Computed values

| crystal | case | method | remark | result |
|---|---|---|---|---|
| α-In2Se3-structured bilayer In2S3 with cation coordination 4-6-6-4 and site sequence AbBcA BaCcB from bottom to top | ε_biaxial = -2%, registry given bottom first, anions in caps | DFT-LDA | not checked against measurements; a layer's own planes slip at some shifts, so it may keep its form only by symmetry | interlayer spacing between the facing atomic planes 2.813 Å; electrostatic potential step (vacuum above minus below) 19.0 mV; interlayer shear mode of rigid layers 15.2 cm-1; interlayer breathing mode of rigid layers 26.0 cm-1; mean electrostatic potential at the upper layer's atoms minus the lower's 18.8 mV |
| single ruthenium adatom at the B-type step edge, with its triangular microfacet, on hafnium (0001) | - | GGA-PBEsol | the same calculation in r2SCAN+rVV10 missed its lab check on metal adatoms; one such structure, met by chance | adsorption energy from the free atom, once it has entered or rearranged the surface -8.670 eV |